Simulation summary

With r²SCAN on HSE06 geometries, we obtain for a vacancy of Ti in rutile TiO2 (P42/mnm) (charge -1, spin 1/2, about C1 symmetry, nucleus: O with 3 Ti at 1.89 to 2.03 Å, 2.46 Å from the atom with the most spin) (remark: this charge is never the stable one; the state is in doubt) a net spin within the atom's Voronoi cell of 0.038 electrons.
With rev-vdW-DF2//r²SCAN+rVV10, we obtain for the reaction Cl* + H* → HCl(g) (recombinative desorption) at two top atoms that surface each other across a trough (Ga-Cl and N-H) on otherwise adsorbate-free GaN(10-10) surface (1.32 nm² supercell) (remark: not checked against measurements) a reaction energy with products at infinite separation of 2.62 eV.
Calculations on a full inhibitor layer of ethanol (bound by EtOH → C2H5O* + ½ H2) on clean cobalt (0001) surface (surface cell area 1.47 nm², 5.4 molecules nm⁻²) with rev-vdW-DF2//r²SCAN+rVV10 (remark: r2SCAN+rVV10 missed its lab check on layers' densities and losses) yield an average energy change of the reaction per molecule of -0.71 eV and a ΔE_rxn for re-adsorbing the most weakly bound molecule of -0.49 eV.
Calculations on AlMe2Cl adsorbed on hydroxylated hexagonal La2O3(0001), with 10.0 OH per nm² (not dissociated, surface concentration 0.83E14 cm-2) with ωB97M-V//r²SCAN+rVV10 (remark: not checked against measurements; one of several forms of this termination; counts from the monomer, though the vapour can be largely dimers; the surface is metastable, as it has a lower form) yield an adsorption energy, defined as E(adsorbate/surface) − E(surface) − E(free adsorbate) of -2.80 eV.